monoclinic CNbZr3 (C2/m) by r²SCAN => calculated density 6.77 g cm⁻³, energy relative to competing phases 109 meV per atom, cohesive energy 6.56 eV atom⁻¹, DOS at the Fermi level 0.58 per eV per atom
RbCu2TaTe4 (Ama2) by r2SCAN+rVV10 => calculated density 6.08 g cm⁻³, energy relative to competing phases -5 meV per atom, cohesive energy 3.96 eV atom⁻¹
triclinic Ge2Te3 (P-1) by r2SCAN+rVV10 => calculated density 5.05 g cm⁻³, energy relative to competing phases 42 meV per atom, cohesive energy 3.14 eV atom⁻¹
A15 AsV3 by r²SCAN => calculated density 7.27 g cm⁻³, energy relative to competing phases -96 meV per atom, cohesive energy 4.73 eV atom⁻¹, DOS at the Fermi level 0.40 per eV per atom